First-principles data

Crystal; System; Theory; Remark; Quadrupole coupling eQVzz/h of ²⁷Al [MHz]; Net spin on the atom (in its Voronoi cell) [electrons]
wurtzite AlN; H_i–Ga_Al pair, charge 0, spin 1/2, about Cs symmetry, nucleus: Al with 4 N at 1.90 to 1.92 Å and 1 H at 1.97 Å, 1.97 Å from the atom with the most spin, mean of 2 alike; PBEsol on HSE06 geometries; this charge is never the stable one; 2.20; 0.008